First-principles data

compound & case & functional & remark & result \\
\hline
clean Si(001) 2×1 & reaction NH3(g) → NH2* + H* (dissociative adsorption; NH2 goes to the Si atom and H to the Ge atom) at the two atoms of one dimer (bare Si and bare Ge), 2.36 nm² surface cell & r²SCAN+rVV10 & this method missed its lab check on barriers & activation barrier (from the adsorbed state) 1.21 eV; transition-state energy (relative to the separated reactants) -0.48 eV; reverse barrier 1.48 eV \\
α-cristobalite SiO2(101) with 4.9 F per nm² & etch step (*O)SiF3 + CH3F(g) → *OCH3 + SiF4(g) (CH3F breaking the last Si-O back bond; once the site has reacted with 2 HF), 1.63 nm² cell & HSE06-D3(BJ)//r²SCAN+rVV10 & r2SCAN+rVV10 missed its lab check on barriers & activation barrier (from the adsorbed state) 3.08 eV; transition-state energy (relative to the separated reactants) 2.72 eV; reverse barrier (from the adsorbed products) 3.14 eV; overall barrier (largest rise from any state to a later one, desorption included) 3.08 eV \\
amorphous RuO2 film on Ru(0001) bearing 3.8 OH/nm² (model of the native oxide on Ru) & reaction BuPO3H2 → O2P(OH)Bu* + H* (by O-H scission; BuPO3H2 = butylphosphonic acid), 1.57 nm² supercell & RPBE//r²SCAN+rVV10 & r2SCAN+rVV10 missed its lab check on barriers; a lower path may exist; a lower, reacted state exists; a structure isn't fully relaxed; its electronic state is in doubt; one patch of a glass that a learned potential made & activation barrier (from the adsorbed state) 0.68 eV \\
Si(100)-(2×1):H with one H on each dimer atom & etch step (*Si)2SiF2 + HF(g) + H2O(g) → (*Si)SiF3 + *SiH + H2O(g) (HF breaking the Si-Si back bond, with H2O as the proton's relay; once the site has reacted with 1 HF), 1.18 nm² surface cell & rev-vdW-DF2//r²SCAN+rVV10 & r2SCAN+rVV10 missed its lab check on barriers & activation barrier (from the adsorbed state) 1.25 eV; transition-state energy (relative to the separated reactants) 0.51 eV; reverse barrier (from the adsorbed products) 1.70 eV \\
amorphous Al2O3 surface bearing 7.2 OH per square nanometre & etch step *Al + *OH + HCl(g) → *Al-Cl + H2O(g) (HCl turning OH into H2O), 1.11 nm² surface cell & HSE06-D3(BJ)//r²SCAN+rVV10 & not checked against measurements; a higher saddle may lie on the way; one patch of a glass that a learned potential made; the saddle covers only a later part of the step; the surface is metastable, as it has a lower form & activation barrier (from the start of the path) 0.27 eV; transition-state energy (relative to the separated reactants) -0.54 eV; overall barrier (largest rise from any state to a later one, desorption included) 0.28 eV \\
bare ruthenium(0001) & reaction C6H6N* + H2 → aniline + H* at a full inhibitor layer of aniline (bound by aniline → C6H6N* + ½ H2; 1.9 per nm²), 1.57 nm² supercell & RPBE//r²SCAN+rVV10 & r2SCAN+rVV10 missed its lab check on layers' densities and losses & activation barrier (from the adsorbed state) 0.32 eV; transition-state energy (relative to the separated reactants) 0.28 eV; reaction energy (from the separated reactants to the adsorbed products) -0.46 eV; reaction energy (from the separated reactants to the separated products) -0.39 eV; desorption energy of the gaseous product 0.07 eV \\
β-Si3N4(0001) bearing 6.0 NH2 groups and 6.0 NH groups per nm² & reaction N-MoF5* + N2H4 → N-MoF4(NHNH2)* + HF (co-reactant's ligand exchange; following N-H* + MoF6 → N-MoF5* + HF; the grafted Mo is bonded to one N of the surface; one surface proton has also moved), 1.50 nm² surface cell & ωB97M-V//r²SCAN+rVV10 & r2SCAN+rVV10 missed its lab check on barriers; a higher saddle may lie on the way; the saddle covers only a later part of the step & activation barrier (from the adsorbed state) 0.82 eV; transition-state energy (relative to the separated reactants) 0.02 eV \\
clean TiN(100) & reaction Si(nBu)(OH)3 → C4H11O3Si* + H* (by O-H scission, with the H going to the surface's N; Si(nBu)(OH)3 = butyltrihydroxysilane), 1.16 nm² supercell & rev-vdW-DF2//r²SCAN+rVV10 & r2SCAN+rVV10 missed its lab check on barriers & activation barrier (from the adsorbed state) 0.51 eV; transition-state energy (relative to the separated reactants) -1.26 eV \\
otherwise H-covered Si(001)-2×1, with one P atom in the nearest like top site that isn't bonded to the site & reaction Si2H6(g) → SiH3* + SiH3* (dissociative adsorption) at the two atoms of one dimer (bare Si and bare Si), no H on P, 2.36 nm² cell & rev-vdW-DF2//r²SCAN+rVV10 & r2SCAN+rVV10 missed its lab check on barriers & activation barrier (from the adsorbed state) 0.52 eV; transition-state energy (relative to the separated reactants) 0.08 eV; reverse barrier 2.59 eV; overall barrier (largest rise from any state to a later one) 0.52 eV \\
Ge(001)-(2×1):H surface, apart from the reacting sites & reaction AsH2C(CH3)3(g) → AsHC(CH3)3* + H* (dissociative adsorption) at the two atoms of one dimer (bare Ge and bare Ge), 2.56 nm² surface cell & rev-vdW-DF2//r²SCAN+rVV10 & r2SCAN+rVV10 missed its lab check on barriers & activation barrier (from the adsorbed state) 0.62 eV; transition-state energy (relative to the separated reactants) -0.38 eV; reverse barrier 1.30 eV \\
bare W(110) & reaction Hf(NEtMe)4 → C12H31HfN4* + H* (by C-H scission; Hf(NEtMe)4 = tetrakis(ethylmethylamido)hafnium) at a full inhibitor layer of (dimethylamino)trimethylsilane (bound by SiMe3(NMe2) → SiC5H14N* + ½ H2; 2.0 per nm²), 1.48 nm² cell & rev-vdW-DF2//r²SCAN+rVV10 & not checked against measurements; its electronic state is in doubt; the inhibitors move aside, over an unknown barrier & activation barrier (from the adsorbed state) 1.45 eV \\
a-HfO2 slab with 6.7 surface OH per nm² & reaction O-H* + MoO2Br2 → O-MoOBr2(OH)*, 1.19 nm² supercell & r²SCAN+rVV10 & this method missed its lab check on barriers; one patch of a glass that a learned potential made & activation barrier (from the adsorbed state) 0.56 eV; transition-state energy (relative to the separated reactants) -1.46 eV \\
bare molybdenum(110) & reaction C4H10O3P* + H2O → BuPO3H2 + OH* at a full inhibitor layer of butylphosphonic acid (bound by BuPO3H2 → PC4H10O3* + ½ H2; 5.9 per nm²), 1.54 nm² supercell & rev-vdW-DF2//r²SCAN+rVV10 & r2SCAN+rVV10 missed its lab check on layers' densities and losses; a higher saddle may lie on the way; includes a rearrangement of the surface; other bonds change too & activation barrier (from the adsorbed state) 0.77 eV \\
amorphous AlN & reaction Al-N + NH3 → Al-NH2 + H-N of one molecule with one Al-N bond, at one 1.9 Å bond picked as typical, with the attacked Al bonded to 4 N, and the leaving N to 4 Al at angles of 112°, 116° and 121° to the bond & PBE0-D3(BJ) on r²SCAN+rVV10 geometries & barely checked against measurements; a learned potential made the glass; other bonds change too; probably about 0.2 eV too low, to judge by coupled cluster on molecules; the search is unsure in glasses with a metal; next to no barrier is left with zero-point energy; the attacked bond doesn't fully break & activation barrier (from the molecule's lowest state beside the bond) 0.13 eV \\
H-covered Si(001)-2×1 with unrebonded SB steps & reaction Cl(g) + H* → HCl(g) (abstraction by a radical) at a surface Si atom at a step's edge, 4.73 nm² cell & r²SCAN+rVV10 & this method missed its lab check on barriers; a barrierless path may exist; an electron probably moves on adsorption; other bonds change too; the surface has already gained unpaired spins & activation barrier (from the adsorbed state) 1.01 eV \\
otherwise H-passivated 4H-SiC(000-1) & reaction SiCl3CH3(g) → SiCl2CH3* + Cl* (dissociative adsorption) at two neighbouring top atoms (bare C and bare C), 0.98 nm² surface cell & rev-vdW-DF2//r²SCAN+rVV10 & r2SCAN+rVV10 missed its lab check on barriers; a spin crossing wasn't calculated & activation barrier (from the adsorbed state) 0.75 eV; transition-state energy (relative to the separated reactants) 0.32 eV; reverse barrier 2.93 eV; overall barrier (largest rise from any state to a later one) 0.75 eV \\
Ta2O5 glass & reaction Ta-O + H2O → Ta-OH + H-O of one molecule with one Ta-O bond, site selected as typical, Ta–O distance 1.81 Å, first shell of 5 O for the attacked Ta and 2 Ta for the leaving O, Ta–O–Ta = 141° & rev-vdW-DF2 on r²SCAN+rVV10 geometries & barely checked against measurements; a learned potential made the glass; other bonds change too; probably about 0.2 eV too low, to judge by coupled cluster on molecules; the search is unsure in glasses with a metal; includes the molecule's move from another atom, where it may react more easily; the attacked bond doesn't fully break & activation barrier (from the molecule's lowest state beside the bond) 1.28 eV \\
fluorinated In2O3(111) surface of the bixbyite phase at a F coverage of 3.4 nm⁻² & ligand transfer F* + SiHCl(CH3)2 → Cl* + SiHF(CH3)2, which hands Cl to a top In atom (originally bonded to 3 O and 3 F), 1.78 nm² surface cell & ωB97M-V//r²SCAN+rVV10 & r2SCAN+rVV10 missed its lab check on barriers & activation barrier (from the adsorbed state) 0.80 eV; transition-state energy (relative to the separated reactants) 0.27 eV; reverse barrier (from the adsorbed products) 1.74 eV; overall barrier (largest rise from any state to a later one, desorption included) 0.80 eV \\
Al(111) with 0.9 Cl per nm² on its terrace & etch step *Al + *Cl → AlCl(g) (the Al is an adatom, and takes Cl from the terrace), 1.10 nm² cell & rev-vdW-DF2//r²SCAN+rVV10 & not checked against measurements; the saddle may be that of another motion & activation barrier 0.03 eV; reverse barrier (from the adsorbed products) 0.06 eV; overall barrier (largest rise from any state to a later one, desorption included) 1.07 eV \\
amorphous TiO2 with 4.1 OH per nm² & reaction RuCpEt(CO)2 → Ru(C5H5)Et(CO)* + CO (RuCpEt(CO)2 = dicarbonyl(cyclopentadienyl)(ethyl)ruthenium), 1.46 nm² cell & rev-vdW-DF2//r²SCAN+rVV10 & r2SCAN+rVV10 missed its lab check on barriers; one patch of a glass that a learned potential made & activation barrier (from the adsorbed state) 2.06 eV; transition-state energy (relative to the separated reactants) 1.24 eV \\
α-AlF3(01-12) plus one AlF3 unit & ligand transfer F* + SiCl3(CH3) → Cl* + SiFCl2(CH3), which hands Cl to the added Al atom (originally bonded to 5 F), 1.92 nm² surface cell & ωB97M-V//r²SCAN+rVV10 & r2SCAN+rVV10 missed its lab check on barriers; a lower path may exist; the barrier may be largely the molecule's release from another site & activation barrier (from the adsorbed state) 1.60 eV; transition-state energy (relative to the separated reactants) 0.80 eV; reverse barrier (from the adsorbed products) 2.13 eV; overall barrier (largest rise from any state to a later one, desorption included) 1.60 eV \\
clean In0.25Ga0.75N(10-10) & reaction NH3(g) → NH2* + H* (dissociative adsorption; NH2 goes to the Ga atom and H to the N atom) at two bonded surface atoms (bare Ga and bare N), 1.39 nm² cell & RPBE//r²SCAN+rVV10 & r2SCAN+rVV10 missed its lab check on barriers; one random arrangement of the alloy & activation barrier (from the adsorbed state) 0.79 eV; transition-state energy (relative to the separated reactants) -0.21 eV; reverse barrier 1.22 eV \\
Pt(111) with 0.9×10¹⁴ cm⁻² Cl adsorbed on the terrace & etch step *PtCl + *Cl → PtCl2(g) (the Pt is an adatom, and takes Cl from the terrace), 1.07 nm² surface cell & RPBE//r²SCAN+rVV10 & not checked against measurements; its electronic state is in doubt; the saddle may be that of another motion & activation barrier 0.05 eV; reverse barrier (from the adsorbed products) 0.05 eV \\
amorphous MoO3 with 4.1 OH per nm² (a model of molybdenum's native oxide) & reaction O-H* + MoO2(acac)2 → O-MoO2(acac)* + Hacac (MoO2(acac)2 = bis(acetylacetonato)dioxomolybdenum), 1.46 nm² cell & rev-vdW-DF2//r²SCAN+rVV10 & r2SCAN+rVV10 missed its lab check on barriers; from a constrained structure, not a true saddle; one patch of a glass that a learned potential made & activation barrier (from the adsorbed state) 1.58 eV; transition-state energy (relative to the separated reactants) 0.03 eV \\